crystal; symmetry; method; density [g/cc]; E_compound − E_competing phases [meV per atom]; energy of cohesion [eV atom⁻¹]; Fermi-level density of states [per eV per atom]
Hf4CN2; #15; DFT-r2SCAN; 13.20; 22; 7.61; 0.38